Compound	Symmetry	Method	Incompressibility [GPa]
Ga13N2	R-3m	GGA-PBEsol	71
ordered Zn0.125Hg0.875Se0.5Te0.5	P3m1	Stillinger-Weber (force field)	48
Co2NiPtCu6	Pm	r²SCAN	185
ordered Hf0.5Zr0.5Se5	Amm2	SevenNet-l3i5+D3(BJ) (machine-learned potential)	27
Y2RuCo	Fm-3m	r²SCAN	109
V2In	I4/mmm	PET-OMAD-S (machine-learned potential)	137
Sn4SbP2	R-3m	SevenNet-0 (machine-learned potential)	38
ZrPdIn5	P4/mmm	PET-MAD-S 1.6 (machine-learned potential)	70
Sc6Co3AsP2	C2	r²SCAN	114
Co2HfSiGe	Cmcm	SevenNet-l3i5 (machine-learned potential)	179
RbK2P	Fm-3m	PET-MAD-S 1.6 (machine-learned potential)	18
YCoRuGe2	I-4m2	GGA-PBEsol	147
Ba2Hf3O8	C2/m	MACE-MPA-0 (machine-learned potential)	102
Li3AgCu2P2S8	C2	PET-OMat-S+D3(BJ) (machine-learned potential)	56
cadmium metagermanate	R-3c	SevenNet-l3i5+D3(BJ) (machine-learned potential)	192
Mg2Sc3Ag	P4/mmm	HSE	60